Computed values

r2SCAN-L run on Ca2PtGaO6 [No. 148] finished: V/N = 11.4 A^3/atom
PET-OMat-S (machine-learned potential) run on linzhiite (FeSi2), -2.4% biaxial strain in the (001) plane, other dimensions held (remark: without LO-TO splitting) finished: top zone-centre optical mode = 559 cm⁻¹
PET-OMat-S (machine-learned potential) run on ordered LaAuSb0.5P0.5 [No. 156] finished: formation energy per atom = -0.95 eV per atom
DSH+SOC run on K3Ta2BiO9 [No. 164] finished: calculated minimum direct band gap = 4.400 eV
MACE-MPA-0 (machine-learned potential) run on KAgZn3O4 [No. 8], +0.8% biaxial strain in the (010) plane finished: V/N = 14.4 A^3/atom
DFT-r2SCAN run on TiRuAl2 [No. 225] finished: V/N = 14.5 A^3/atom
optB88-vdW run on La2Cu2Al5Ga [Amm2] (remark: doubtful: it includes the strain energy of another functional's geometry) finished: formation energy per atom = -0.55 eV per atom
DFT-PBEsol run on PbCd3SeTe3 [Pmm2] finished: formation energy per atom = -0.34 eV per atom
DFT-HSE06 run on Pb2ZnSeTe2 [No. 119] finished: calculated band gap = 1.14 eV
DFT-r2SCAN run on LaRhPdAu [Pmmm] finished: lattice parameter a = 3.941 Å, b-axis length = 4.264 Å, cell parameter along the c axis = 4.482 Å, theoretical density = 12.02 g/cm3, mean nearest-neighbour distance = 2.903 Å
DFT-PBEsol run on RbHS [No. 87], on the lattice of CsHS (remark: without LO-TO splitting) finished: top zone-centre optical mode = 2364 cm⁻¹
DFT-HSE06 run on Ag2CuPS4 [No. 82] finished: calculated minimum direct band gap = 2.519 eV, orientationally averaged effective hole mass (harmonic average) = 0.837 m0
WC run on ScAlGa [Cmcm], on the lattice of ScAlSi finished: calculated band gap = 0.00 eV
SevenNet-l3i5+D3(BJ) (machine-learned potential) run on ordered Al0.5Ga0.5OCl [No. 25] (remark: without LO-TO splitting) finished: top zone-centre optical mode = 754 cm⁻¹
DFT-r2SCAN run on Hf2ZnN [No. 166], +2.4% biaxial strain in the (0001) plane (remark: without LO-TO splitting) finished: top zone-centre optical mode = 498 cm⁻¹
DFT-HSE06 run on Al7NP6 [I-4m2], on the lattice of Ga7NP6 finished: mean nearest-neighbour distance = 2.291 Å, average Al-site bond length (4 nearest neighbors) = 2.313 Å
DFT-PBEsol run on Zn2SiO4 [No. 121] finished: electron band mass = 0.35 m0
TASK run on Rb2K2BeP2 [No. 160] finished: electron band mass = 0.43 m0
DFT-r2SCAN run on Ba6CoNi2Ge3 [No. 8] (remark: doubtful) finished: maximum site-projected spin moment = 1.818 μB, ΔE_mix vs. R3m Ba2NiGe and R3m Ba2CoGe = -9.592 meV per atom
DFT-PBEsol run on AgAuAl2O4 [P-6m2] finished: electron band mass = 0.54 m0
DFT-r2SCAN run on Ta2Nb2MoP5 [No. 187] finished: ab-plane electron-phonon resistivity at 300 K = 31.80 μΩ·cm, c-axis ρ_e-ph at 300 K = 32.08 μΩ·cm, dimensionless electron–phonon coupling λ_el-ph = 0.176, 300 K electron mean free path = 12.31 nm
DFT-r2SCAN run on LaCuS2 [No. 156], +0.75% shear strain between [0001] and [1-100] finished: lowest optical phonon frequency at Γ (imaginary shown as negative) = 50.36 cm⁻¹
DFT-PBEsol run on ordered Ge0.375Si0.625 [No. 115], +2.4% biaxial strain in the (110) plane finished: perpendicular strain ε_⊥ along the (110) normal = -1.864 %
DFT-r2SCAN run on RuPt [No. 166] (remark: without LO-TO splitting) finished: top zone-centre optical mode = 274 cm⁻¹